Simulation summary

OFR2 run on D022 TaPd3 in I4/mmm, point defect Mo_{Pd} (site 1 of 2), 1-in-27 replacement finished: DOS near E_F (about ±0.4 eV) = 0.480 states/eV per atom
r2SCAN+SOC run on InAl5P4Sb2 in P3m1, point defect Al_{Sb} (q = 0) (next to 1 Al and 3 In), 48 atoms/cell (remark: doubtful: the average over energy may be far from the value at the Fermi level itself, and can even change the other way) finished: DOS near E_F (about ±0.4 eV) = 0.058 states/eV per atom
OFR2 run on Mg2YPt9 in P4/mmm, point defect Cd_{Mg}, 1-in-4 replacement finished: DOS near E_F (about ±0.4 eV) = 0.784 states/eV per atom
PBEsol run on Y4Cu2ZnGa in R-3m, point defect Va_{Y} (q = 0) (next to 4 Cu, 3 Ga and 1 Zn), 32 atoms/cell finished: DOS near E_F (about ±0.4 eV) = 0.821 states/eV per atom
r2SCAN run on Ta2NbMoSe8 in P-6m2, Bi substituting for Ta, 25% Bi finished: DOS near E_F (about ±0.4 eV) = 0.509 states/eV per atom
vdW-DF-C09 run on Ba4SrSn3O12 in Im-3m, neutral Sn vacancy, 40-atom cell finished: DOS near E_F (about ±0.4 eV) = 0.945 states/eV per atom
optB88-vdW run on Ir3Cu4Al3 in P-1, point defect Zn_{Cu} (next to 4 Al, 4 Cu and 3 Ir), 1-in-12 replacement finished: DOS near E_F (about ±0.4 eV) = 0.474 states/eV per atom
r2SCAN run on ZrPdIn2 in P4/mmm finished: DOS near E_F (about ±0.4 eV) = 0.419 states/eV per atom
HSE06 run on YMnGe in Pnma, point defect Va_{Y} (q = 0), 24 atoms/cell finished: DOS near E_F (about ±0.4 eV) = 0.425 states/eV per atom, electron spin polarization in an energy window around E_F = 8.53 %, net spin magnetic moment per cell = 1.032 Bohr magnetons, maximum atom-resolved spin moment = 4.325 Bohr magnetons
PBEsol run on Zr2PbC in P63/mmc finished: DOS near E_F (about ±0.4 eV) = 0.423 states/eV per atom
SCAN run on Nb4AlC3 MAX phase, point defect Li_{Nb} (3-fold site), 12.5% Li substitution finished: DOS near E_F (about ±0.4 eV) = 0.305 states/eV per atom
HSE06 run on BaRhF6 in R-3m, point defect S_{F}, 1-in-18 replacement finished: DOS near E_F (about ±0.4 eV) = 0.003 states/eV per atom, net spin magnetic moment per cell = 2 Bohr magnetons, maximum atom-resolved spin moment = 0.678 Bohr magnetons